Calculated properties

diamond-cubic Ge [Fd-3m, No. 227], point defect H(Ge), -3 charge state, H relaxes to an interstitial-like position next to the vacated site, phonon scattering by free carriers not included
functional: HSE06 (partly with r²SCAN force constants) + T-matrix and Boltzmann transport
remark: the same calculation in r2SCAN missed its lab check on dopants that give free carriers; rough, as it's largely extrapolated to long waves; rough, as its electronic state depends on the k-points; rough, as an atom is too loosely held to be harmonic
phononic thermal conductivity at 300 K with 1 × 10²¹ defects per cubic centimetre: 8.00 W m⁻¹ K⁻¹

4H-CSi, point defect Sn(C), polytype 4H, site C_h, charge state 0, N_def = 1E20 cm^-3
functional: PBEsol (partly with r²SCAN force constants) + T-matrix and Boltzmann transport
remark: the same calculation in r2SCAN missed its lab check; from a small supercell, whose images affect the defect strongly
300 K lattice thermal conductivity k⊥c: 141 W m⁻¹ K⁻¹
phonon thermal conductivity parallel to the c-axis at T = 300 K: 128 W m⁻¹ K⁻¹

2H-AlN, point defect O(i), charge state -2, free-carrier scattering neglected, defect concentration 1 × 10²⁰ cm⁻³, directionally averaged
functional: r²SCAN + T-matrix and Boltzmann transport
remark: this method missed its lab check on dopants that give free carriers; the defect's scattering is probably a little low
κ_lat at 300 K with defect-induced IFC changes alone (defect mass set to zero): 124 W m⁻¹ K⁻¹

zinc-blende BP, point defect Hf(B), q = +1, Hf relaxed off-site, no electron–phonon scattering
functional: HSE06 (partly with r²SCAN force constants) + T-matrix and Boltzmann transport
remark: the same calculation in r2SCAN missed its lab check on dopants that give free carriers; rough, as it's largely extrapolated to long waves; from a small supercell, whose images affect the defect strongly
phononic thermal conductivity at 300 K with 1 × 10²¹ defects per cubic centimetre: 26.5 W m⁻¹ K⁻¹

rutile SnO2 [P42/mnm], vacancy on O's site, neutral, 1e20 defects/cm³
functional: HSE06 (partly with r²SCAN force constants) + T-matrix and Boltzmann transport
remark: the same calculation in r2SCAN missed its lab check; a lower structure may have been missed; this charge state may not be the stable one
300 K lattice thermal conductivity k⊥c: 24.5 W m⁻¹ K⁻¹
phonon thermal conductivity parallel to the c-axis at T = 300 K: 37.0 W m⁻¹ K⁻¹

rock-salt MgO, point defect Sb(Mg), +3 charge state, 1 × 10²⁰ defects per cm³, excluding phonon scattering by free carriers
functional: PBEsol (partly with r²SCAN force constants) + T-matrix and Boltzmann transport
remark: the same calculation in r2SCAN missed its lab check on dopants that give free carriers; the defect's scattering is probably a little low
lattice thermal conductivity κL at 300 K including only the force-constant perturbation of the defect: 43.2 W m⁻¹ K⁻¹

zincite (OZn), point defect Mg(Zn), neutral, defect concentration 1 × 10²⁰ cm⁻³
functional: PBEsol (partly with r²SCAN force constants) + T-matrix and Boltzmann transport
remark: the same calculation in r2SCAN missed its lab check
300 K lattice thermal conductivity k⊥c: 40.8 W m⁻¹ K⁻¹
phonon thermal conductivity parallel to the c-axis at T = 300 K: 44.6 W m⁻¹ K⁻¹

zinc-blende AlAs, point defect Fe(Al), q = -1, S = 4/2, without phonon–carrier scattering, n_def = 1×10²⁰ cm⁻³
functional: r²SCAN + T-matrix and Boltzmann transport
remark: this method missed its lab check on dopants that give free carriers; leaves out scattering by the defect's spin or reorientation
κ_lat at 300 K with the defects modeled as pure mass disorder: 75.6 W m⁻¹ K⁻¹

zinc-blende AlP [F-43m], Na on Al's site, charge -2, no free-carrier scattering, 1e20 defects/cm³
functional: r²SCAN + T-matrix and Boltzmann transport
remark: this method missed its lab check on dopants that give free carriers
κ_lat at 300 K with the defects modeled as pure mass disorder: 104 W m⁻¹ K⁻¹

diamond cubic Si, point defect I(Si), +1 charge state, 1 × 10²⁰ defects per cm³, excluding phonon scattering by free carriers
functional: HSE06 (partly with r²SCAN force constants) + T-matrix and Boltzmann transport
remark: the same calculation in r2SCAN missed its lab check on dopants that give free carriers; rough, as its electronic state depends on the k-points
κ_lat at 300 K with the defects modeled as pure mass disorder: 77.1 W m⁻¹ K⁻¹
lattice thermal conductivity κL at 300 K including only the force-constant perturbation of the defect: 75.1 W m⁻¹ K⁻¹

zinc-blende GaP [F-43m, No. 216], point defect Ta(Ga), charge state 0, 2 unpaired spins
functional: PBEsol (partly with r²SCAN force constants) + T-matrix and Boltzmann transport
remark: the same calculation in r2SCAN missed its lab check; leaves out scattering by the defect's spin or reorientation; from a small supercell, whose images affect the defect strongly
phonon thermal conductivity at 300 K and a defect density of 1 × 10¹⁷ cm⁻³: 96.1 W m⁻¹ K⁻¹
κ_lat(300 K) at a defect concentration of 1×10¹⁸ cm⁻³: 89.6 W m⁻¹ K⁻¹
phonon thermal conductivity at 300 K and a defect density of 1 × 10¹⁹ cm⁻³: 65.4 W m⁻¹ K⁻¹
lattice contribution to the thermal conductivity at 300 K with 1 × 10²⁰ defects per cm³: 33.5 W m⁻¹ K⁻¹
phononic thermal conductivity at 300 K with 1 × 10²¹ defects per cubic centimetre: 13.1 W m⁻¹ K⁻¹

corundum-type Ga2O3, isotropic average
functional: PBEsol (partly with r²SCAN force constants) + Boltzmann transport (3- and 4-phonon scattering)
remark: not checked against measurements
κL (300 K, isotopically pure): 15.4 W m⁻¹ K⁻¹

rutile GeO2 [P4_2/mnm, No. 136], isotropic average
functional: PBEsol (partly with r²SCAN force constants) + Boltzmann transport (3- and 4-phonon and isotope scattering)
remark: not checked against measurements
LTC at 300 K with a 20 nm boundary MFP: 13.9 W m⁻¹ K⁻¹
LTC at 300 K with a 100 nm boundary MFP: 25.2 W m⁻¹ K⁻¹
LTC at 300 K with a 1000 nm boundary MFP: 37.7 W m⁻¹ K⁻¹

alpha-Al2O3 [R-3c, No. 167], point defect Si(Al), -1 charge state, 1 × 10²⁰ defects per cm³, excluding phonon scattering by free carriers
functional: PBEsol (partly with r²SCAN force constants) + T-matrix and Boltzmann transport
remark: the same calculation in r2SCAN missed its lab check on dopants that give free carriers; the defect's scattering is probably a little low; rough, as a distortion around the defect is nearly unstable
300 K lattice thermal conductivity k⊥c: 23.0 W m⁻¹ K⁻¹
phonon thermal conductivity parallel to the c-axis at T = 300 K: 23.5 W m⁻¹ K⁻¹

diamond (C), point defect F(C), q = -1, S = 2/2, without phonon–carrier scattering, n_def = 1×10²⁰ cm⁻³
functional: PBEsol (partly with r²SCAN force constants) + T-matrix and Boltzmann transport
remark: the same calculation in r2SCAN missed its lab check on dopants that give free carriers; leaves out scattering by the defect's spin or reorientation; from a small supercell, whose images affect the defect strongly
κ_lat at 300 K with the defects modeled as pure mass disorder: 1630 W m⁻¹ K⁻¹
lattice thermal conductivity κL at 300 K including only the force-constant perturbation of the defect: 664 W m⁻¹ K⁻¹

cubic BN [F-43m, No. 216], boron vacancies, -3 charge state, 1 × 10²⁰ defects per cm³, excluding phonon scattering by free carriers
functional: r²SCAN + T-matrix and Boltzmann transport
remark: this method missed its lab check on dopants that give free carriers; the defect's scattering is probably a little low; a lower structure may have been missed; this charge state may not be the stable one
LTC at 300 K with a 20 nm boundary MFP: 53.8 W m⁻¹ K⁻¹
LTC at 300 K with a 100 nm boundary MFP: 131 W m⁻¹ K⁻¹
LTC at 300 K with a 1000 nm boundary MFP: 265 W m⁻¹ K⁻¹

zinc-blende AsB, point defect Be(B), -1 charge state, 1 × 10²⁰ defects per cm³, excluding phonon scattering by free carriers
functional: PBEsol (partly with r²SCAN force constants) + T-matrix and Boltzmann transport
remark: the same calculation in r2SCAN missed its lab check on dopants that give free carriers
κ_lat at 300 K with the defects modeled as pure mass disorder: 1250 W m⁻¹ K⁻¹
lattice thermal conductivity κL at 300 K including only the force-constant perturbation of the defect: 284 W m⁻¹ K⁻¹

ZB AsGa, point defect Fe(i), neutral charge state, spin moment 2 μB, defect density 1×10²⁰ cm⁻³
functional: PBEsol (partly with r²SCAN force constants) + T-matrix and Boltzmann transport
remark: the same calculation in r2SCAN missed its lab check; leaves out scattering by the defect's spin or reorientation
LTC at 300 K with a 20 nm boundary MFP: 4.83 W m⁻¹ K⁻¹
LTC at 300 K with a 100 nm boundary MFP: 9.01 W m⁻¹ K⁻¹
LTC at 300 K with a 1000 nm boundary MFP: 15.1 W m⁻¹ K⁻¹

zinc-blende Ge0.5Si0.5, point defect La(Ge), ordered structure, charge state -1, off-center La resembling an interstitial–vacancy pair, free-carrier scattering neglected, defect concentration 1 × 10²⁰ cm⁻³
functional: r²SCAN + T-matrix and Boltzmann transport
remark: this method missed its lab check on dopants that give free carriers; the real, disordered material conducts heat much less well; rough, as an atom is too loosely held to be harmonic
κ_lat at 300 K with the defects modeled as pure mass disorder: 66.2 W m⁻¹ K⁻¹
lattice thermal conductivity κL at 300 K including only the force-constant perturbation of the defect: 22.3 W m⁻¹ K⁻¹

cubic AsIn [F-43m, No. 216], point defect Ti(In), +1 charge state, 1 × 10²⁰ defects per cm³, excluding phonon scattering by free carriers
functional: HSE06 (partly with r²SCAN force constants) + T-matrix and Boltzmann transport
remark: the same calculation in r2SCAN missed its lab check on dopants that give free carriers
κ_lat at 300 K with the defects modeled as pure mass disorder: 23.3 W m⁻¹ K⁻¹

bromellite (BeO), oxygen vacancies, +2 charge state, 1 × 10²⁰ defects per cm³, excluding phonon scattering by free carriers
functional: PBEsol (partly with r²SCAN force constants) + T-matrix and Boltzmann transport
remark: the same calculation in r2SCAN missed its lab check on dopants that give free carriers; the defect's scattering is probably a little low; a lower structure may have been missed; this charge state may not be the stable one
300 K lattice thermal conductivity k⊥c: 164 W m⁻¹ K⁻¹
phonon thermal conductivity parallel to the c-axis at T = 300 K: 171 W m⁻¹ K⁻¹

beta-N4Si3, point defect As(Si), +1 charge state, 1 × 10²⁰ defects per cm³, excluding phonon scattering by free carriers
functional: HSE06 (partly with r²SCAN force constants) + T-matrix and Boltzmann transport
remark: the same calculation in r2SCAN missed its lab check on dopants that give free carriers; the defect's scattering is probably a little low; this method makes the pure crystal's conductivity far too high
300 K lattice thermal conductivity k⊥c: 89.3 W m⁻¹ K⁻¹
phonon thermal conductivity parallel to the c-axis at T = 300 K: 168 W m⁻¹ K⁻¹

rhombohedral GaInO4Zn [R3m, No. 160], point defect Hf(In), ordered cell, q = +1, no phonon-electron scattering, n_def = 1e20 cm⁻³, isotropic average
functional: HSE06 (partly with r²SCAN force constants) + T-matrix and Boltzmann transport
remark: the same calculation in r2SCAN missed its lab check on dopants that give free carriers; the real, disordered material conducts heat much less well
κ_lat at 300 K with the defects modeled as pure mass disorder: 23.6 W m⁻¹ K⁻¹

m-HfO2, point defect Sc(Hf), charge state -1, free-carrier scattering neglected, defect concentration 1 × 10²⁰ cm⁻³, directionally averaged
functional: r²SCAN + T-matrix and Boltzmann transport
remark: this method missed its lab check on dopants that give free carriers; the defect's scattering is probably a little low; the host's anharmonic force constants fit less well than usual
lattice thermal conductivity κL at 300 K including only the force-constant perturbation of the defect: 12.6 W m⁻¹ K⁻¹

zinc-blende InP [F-43m, No. 216], point defect Ge(In), +1 charge state, 1 × 10²⁰ defects per cm³, excluding phonon scattering by free carriers
functional: HSE06 (partly with r²SCAN force constants) + T-matrix and Boltzmann transport
remark: the same calculation in r2SCAN missed its lab check on dopants that give free carriers
κ_lat at 300 K with the defects modeled as pure mass disorder: 52.7 W m⁻¹ K⁻¹

hexagonal GaN, point defect As(N), defect charge +1, spin moment 1 μB, scattering by free carriers excluded, direction-averaged
functional: r²SCAN + T-matrix and Boltzmann transport
remark: this method missed its lab check on dopants that give free carriers; the defect's scattering is probably a little low; leaves out scattering by the defect's spin or reorientation; rough, as its electronic state depends on the k-points; sensitive to a small gap between the defect's levels
phonon thermal conductivity at 300 K and a defect density of 1 × 10¹⁷ cm⁻³: 240 W m⁻¹ K⁻¹
κ_lat(300 K) at a defect concentration of 1×10¹⁸ cm⁻³: 233 W m⁻¹ K⁻¹
phonon thermal conductivity at 300 K and a defect density of 1 × 10¹⁹ cm⁻³: 188 W m⁻¹ K⁻¹
lattice contribution to the thermal conductivity at 300 K with 1 × 10²⁰ defects per cm³: 89.1 W m⁻¹ K⁻¹